First-principles data

r²SCAN predicts that Cu7Se4 [No. 166] has a net magnetization of 0.0 μ_B/atom.
r2SCAN+rVV10 gives Re2HfN6 [No. 12] a crystal density of 8.35 g/cm³, an energy relative to competing phases of 206 meV/atom and a cohesive energy of the solid of 6.04 eV per atom.